DFT results

r2SCAN with independent particles and HSE06's gap, where absorption reaches 1 per μm predicts that Ba2HBr2F [P4/nmm] (gap: HSE06, wavelength: 589, thickness: 500) (remark: by direct transitions alone, 0.59 eV above the indirect gap) has a photon energy at which absorption reaches 1 per μm of 5.21 eV. r2SCAN with independent particles and HSE06's gap, where absorption reaches 1 per μm predicts that Ba5(BO3)3Br [C2221] (gap: HSE06, wavelength: 589, thickness: 500) (remark: by direct transitions alone, 0.77 eV above the indirect gap) has a photon energy at which absorption reaches 1 per μm of 6.18 eV. r2SCAN+rVV10 with independent particles and HSE06's gap, where absorption reaches 1 per μm predicts that silver thioarsenate [Pmn21] (gap: HSE06, wavelength: 589, thickness: 500) (remark: by direct transitions alone, 0.13 eV above the indirect gap) has a photon energy at which absorption reaches 1 per μm of 1.85 eV. r2SCAN+U with independent particles and HSE06's gap, where absorption reaches 1 per μm predicts that BaCoO2 [P3121] (gap: HSE06, wavelength: 589, thickness: 500) (remark: 0.73 eV above the gap) has a photon energy at which absorption reaches 1 per μm of 3.49 eV. r2SCAN with independent particles and HSE06's gap, where absorption reaches 1 per μm predicts that hafnon (hafnium silicate) (gap: HSE06, wavelength: 266, thickness: 500) (remark: by direct transitions alone, 0.39 eV above the indirect gap) has a photon energy at which absorption reaches 1 per μm of 7.63 eV. r2SCAN with independent particles and G0W0's gap, where absorption reaches 1 per μm predicts that Rb2LiSbCl6 [Fm-3m] (gap: G0W0, wavelength: 589, thickness: 500) (remark: by direct transitions alone, 0.39 eV above the indirect gap) has a photon energy at which absorption reaches 1 per μm of 5.44 eV. r2SCAN+U with independent particles and r2SCAN+U's gap, where absorption reaches 1 per μm gives monoclinic sodium nickel oxide (gap: own, wavelength: 589, thickness: 500) (remark: by direct transitions alone, 0.33 eV above the indirect gap) a photon energy at which absorption reaches 1 per μm of 1.06 eV. r2SCAN+rVV10 with independent particles and HSE06's gap, where absorption reaches 1 per μm gives AgZn2InTe4 [I-42m] (gap: HSE06, wavelength: 589, thickness: 500) a photon energy at which absorption reaches 1 per μm of 1.59 eV. r2SCAN with independent particles and HSE06's gap, where absorption reaches 1 per μm predicts that ordered CdTe0.25Se0.75 [Pmm2] (gap: HSE06, wavelength: 589, thickness: 500) has a photon energy at which absorption reaches 1 per μm of 1.45 eV.